DFT results

Calculations on a surface Hf atom (bonded to 6 O and H, and to Si of the adsorbate; 0.8 Å below the adsorbate-free surface's top heavy atom) beside reacted Si2H6 (split into SiH3 (on O) and SiH3 (on Hf)) on clean monoclinic HfO2(-111) surface (coverage 0.76 per nm²) with HSE06 ΔSCF on r2SCAN+rVV10 geometries (remark: its lab check passed, but had no case like this; other products may be lower; less sure for a transition metal in a compound) yield a XPS chemical shift of Hf 4f7/2 from the substrate component of -0.16 eV.